Computed values

Calculations on interstitial H near the interface of GeO2 on Ge(110) (1.8 Å into the amorphous GeO2 from interface 2, bonded to 1 O at charge +1, bonded to 1 O at charge -1) with DFT-r2SCAN (remark: one site in one model; one charge is only metastable; the H stays a proton, with its electrons on the stack's own atoms; the same calculation in HSE06 missed its lab check) yield an energy of the 0/-1 charge transition level above the valence-band maximum of germanium of 0.32 eV.

Calculations on vacant O site near the junction of Al₂O₃ with the (001) surface of Ge (0.6 Å into the amorphous Al2O3 from interface 2, the lower (001) face of Ge against Al2O3, at a site bonded to 1 Al + 2 Ge) with HISS (remark: one site in one model; a metastable level in HSE06; includes a wider rearrangement of the stack; not converged with the cell's size; the same calculation in HSE06 missed its lab check) yield an energy of the -1/-2 charge transition level above the valence-band maximum of germanium of 0.42 eV.

Calculations on a Ge dangling bond (backed by three Ge) with added OH near the HfO₂/Ge(001) interface (0.6 Å into the Ge from interface 2, the lower (001) face of Ge against HfO2) with HISS (remark: one site in one model; one charge is only metastable; a lower structure may be missing; the passivant also bonds to other atoms; the passivant doesn't stay bonded at the defect; the defect moves or rebonds away from this site; a nearby site is lower; a lower state of another sort isn't counted; its depth differs with its charge; the same calculation in HSE06 missed its lab check) yield an energy of the 0/-2 charge transition level above the valence-band maximum of germanium of 1.29 eV.